With r2SCAN+rVV10, we obtain for TiSn2S6 (R-3) (remark: doubtful: it includes the strain energy of another functional's geometry) an enthalpy of formation of -0.84 eV per atom.

With HSE06, we obtain for Pb2SnTeSe2 (No. 8) an enthalpy of formation of -0.48 eV per atom.

With PET-OMat-S+D3(BJ) (machine-learned potential), we obtain for ordered ZrS1.5Se0.5 (No. 12) an enthalpy of formation of -1.58 eV per atom.

With PET-OMat-S (machine-learned potential), we obtain for UWB4 (Cmmm) an enthalpy of formation of -0.51 eV per atom.

Calculations on Fe3Co8Pd2 (C2/m) with r2SCAN (remark: doubtful: it includes the strain energy of another functional's geometry) yield an enthalpy of formation of 0.00 eV per atom.

With r2SCAN+SOC, we obtain for Pt4GaSn (P4/mmm) (remark: doubtful: it includes the strain energy of another functional's geometry) an enthalpy of formation of -0.41 eV per atom.

Calculations on ordered ScZrSe1.5S1.5 (No. 6) with LDA (remark: doubtful: it includes the strain energy of another functional's geometry) yield an enthalpy of formation of -1.74 eV per atom.

With WC, we obtain for Ba3HfTi2O9 (No. 38) (remark: doubtful: it includes the strain energy of another functional's geometry) an enthalpy of formation of -3.30 eV per atom.